DFT results

Crystal; Space group; Theory; Remark; Heat of formation [eV per atom]; experiment
L12 Pd3Cr; Pm-3m; OFR2; -; -0.10; -
AuPtRhLu; Pmmm; HSE06 hybrid DFT; -; -0.92; -
BeTe; Fm-3m; GGA-PBEsol; -; 0.10; -
RuTi5; P4/mmm; OFR2; -; -0.22; -
Cs6H4IBr; C2/m; MS-B86bl; doubtful: it includes the strain energy of another functional's geometry; -0.65; -
AgZnSb; P4/nmm; HSE06 hybrid DFT; -; 0.02; -
Ag4Cu4BiSb3; P-43m; r2SCAN meta-GGA; -; 0.07; -
YCa2S3; P-3m1; mBEEF; -; -2.30; -
half-Heusler CoZrSb; F-43m; RPA@r2SCAN; -; -0.79; -
SiNbC2; I41/amd; HSE06 hybrid DFT; doubtful: it includes the strain energy of another functional's geometry; 0.22; -
SnSi4Ge2C; Pm; PET-MAD-S 1.6 (machine-learned potential); -; 0.29; -
RhRbO2; R-3m; DFT-LDA; -; -1.45; -
PbSnMg2PAs3; P1; PET-OMAD-S (machine-learned potential); -; -0.17; -
ordered Hf0.25Zr0.75O2; P1; DFT-LDA; doubtful: it includes the strain energy of another functional's geometry; -3.92; -
Ta2TiGe2Si4; C222; r2SCAN+SOC; -; -0.41; -
RhYBC; P4/nmm; GGA-PBEsol; -; -0.56; -
WAlYO6; P312; LAK; doubtful: it includes the strain energy of another functional's geometry; -3.15; -
Al2Ga2PSb3; Fmm2; WC; -; -0.20; -
AlSc2N3; Pmmn; HSE06 hybrid DFT; doubtful: it includes the strain energy of another functional's geometry; -1.80; -
NiAl7; C2/m; PET-OMat-S (machine-learned potential); -; -0.10; -
RuNiLaGe2; I-4m2; TM; -; -0.70; -
Zn3Cd3S2Se4; P3m1; PET-OMat-S (machine-learned potential); -; -0.65; -
SnGe2Pb2; Imm2; PET-MAD-S 1.6 (machine-learned potential); -; 0.17; -
In2V6N; Fm-3m; PET-OMAD-S (machine-learned potential); -; -0.29; -
Zn2HgMg2Se5; R3m; vdW-DF3-opt2; doubtful: it includes the strain energy of another functional's geometry; -0.78; -
Cu3As2O8; P-1; GGA-PBEsol; not the ground state; -0.91; Cu3As2O8 (P21/c): formation enthalpy -1522.6 kJ/mol (298 K)
Sn2NbBa3O9; P-3m1; HSE06 hybrid DFT; -; -2.42; -
AlCuIr2; P4mm; r2SCAN meta-GGA; -; -0.23; -
Cd5PbSe6; C2/m; HSE06 hybrid DFT; -; -0.62; -
CuAg2Co; P4/mmm; GGA-PBEsol; -; 0.30; -
SrRhGa6; P4/mmm; vdW-DF-cx; doubtful: it includes the strain energy of another functional's geometry; -0.47; -
NbSe4; P4/mcc; SG4; -; -0.61; -